Crystal & Space group & Case & Method & Remark & Result \\
\hline
In3S4 & P-1 & Se_S defect (5-fold site), site fraction 1/20 & r2SCAN+SOC & - & near-Fermi-level density of states (DOS, window half-width ≈ 0.4 eV) 0.184 states/eV per atom \\
AgAu2Pd9 & P4/mmm & V_Pd (q = 0) defect (site 4 of 4), supercell size: 24 atoms & r2SCAN+D3(BJ)-ATM & - & near-Fermi-level density of states (DOS, window half-width ≈ 0.4 eV) 1.135 states/eV per atom \\
Sr2Pd4ZnSi3 & P-4m2 & - & DFT-r2SCAN & - & near-Fermi-level density of states (DOS, window half-width ≈ 0.4 eV) 0.484 states/eV per atom \\
Co2Ge4NiPt & Pm & - & DFT (LDA) & - & near-Fermi-level density of states (DOS, window half-width ≈ 0.4 eV) 0.412 states/eV per atom \\
AlAu2GaY & P4/nmm & V_Ga (q = 0) defect, supercell size: 30 atoms & AM05 & - & near-Fermi-level density of states (DOS, window half-width ≈ 0.4 eV) 0.466 states/eV per atom \\
Fe4Pt4Ni5 & P-1 & Co substituting for Ni (next to 4 Fe and 8 Ni), 1 in 10 & DFT-HSE06 & - & near-Fermi-level density of states (DOS, window half-width ≈ 0.4 eV) 0.296 states/eV per atom; spin polarisation near the Fermi level -29.51 %; total magnetic moment per cell 38.3 Bohr magnetons; largest on-site spin moment 3.511 Bohr magnetons \\
NbS5TeW2 & Cm & As_S defect (site 2 of 5), dopant: As, 6.67% & rVV10 & - & near-Fermi-level density of states (DOS, window half-width ≈ 0.4 eV) 0.494 states/eV per atom \\
ZrMnRh2 & P4/mmm & - & DFT-r2SCAN & not the ground state & near-Fermi-level density of states (DOS, window half-width ≈ 0.4 eV) 0.289 states/eV per atom; spin polarisation near the Fermi level -37.18 %; largest on-site spin moment 4.173 Bohr magnetons \\
Ag8Al8CaSr3 & I4mm & - & HISS & - & near-Fermi-level density of states (DOS, window half-width ≈ 0.4 eV) 0.423 states/eV per atom; energy of mixing ΔE_mix (reference states: SrAg2Al2 and CaAg2Al2, both in space group P4/nmm) -0.026 meV per atom \\
BaMg2Ge2 & I4/mmm & Li substituting for Mg, 1 in 10 & DFT-r2SCAN & - & near-Fermi-level density of states (DOS, window half-width ≈ 0.4 eV) 0.227 states/eV per atom \\
IrLa2Pt3Si4 & P-4m2 & Pd_Pt defect (4-fold site), site fraction 1/12 & DFT-HSE06 & - & near-Fermi-level density of states (DOS, window half-width ≈ 0.4 eV) 0.379 states/eV per atom \\
Ta2Te6W & C2/m & - & DFT (LDA) & - & near-Fermi-level density of states (DOS, window half-width ≈ 0.4 eV) 0.348 states/eV per atom \\